ScIrNiIn [F-43m] was studied in BLYP, where its density of states within about 0.2 eV of the Fermi level equals 0.650 states/eV per atom and its mean Fermi velocity equals 4.436 10⁵ m/s.
Hf3Si2 [P4/mbm] (+0.5% biaxial strain in the (001) plane) was studied in LDA, where its density of states within about 0.2 eV of the Fermi level equals 0.734 states/eV per atom.